Mg3RhCu2 (space group P-3m1), (10-10) surface, 7.6 Å film by r2SCAN => avg. NN distance rNN 2.573 Å, geometric slab thickness excluding atomic radii 6.371 Å, shortest interatomic distance 2.530 Å
Hf₅YN₆ (space group C2/m), (010) surface, film 4.8 angstroms in thickness by r2SCAN => avg. NN distance rNN 2.224 Å, geometric slab thickness excluding atomic radii 3.152 Å, shortest interatomic distance 2.203 Å
AlCaSi (space group I4₁md), (110) surface, film 13.4 angstroms in thickness by r2SCAN => avg. NN distance rNN 2.653 Å, geometric slab thickness excluding atomic radii 11.94 Å, shortest interatomic distance 2.377 Å
ordered Ga₀.₅Al₀.₅As₀.₂₅Sb₀.₇₅ (space group Cm), (010) surface, film 6.4 angstroms in thickness by HSE06 => avg. NN distance rNN 2.553 Å, geometric slab thickness excluding atomic radii 4.905 Å, shortest interatomic distance 2.427 Å